First-principles data

| Crystal | System | Method | Elevation of In relative to its starting height at an elapsed time of 16.68 fs [Å] | Elevation of In relative to its starting height at an elapsed time of 35.16 fs [Å] | Elevation of In relative to its starting height at an elapsed time of 52.34 fs [Å] | Elevation of In relative to its starting height at an elapsed time of 74.9 fs [Å] | Elevation of In relative to its starting height at an elapsed time of 98.77 fs [Å] | Elevation of In relative to its starting height at an elapsed time of 119.97 fs [Å] |
|---|---|---|---|---|---|---|---|---|
| bare In₀.₅Ga₀.₅As(110) surface | recoil ejection of In from the surface, kick along the outward normal to the In atom, which has 3 In-As bonds to the surface and lies 0.71 Å below the highest atom, 1.46 nm² cell at 0 K, one trajectory after a recoil of 6.059 eV | r2SCAN molecular dynamics | 0.52 | 1.06 | 1.50 | 2.04 | 2.57 | 3.02 |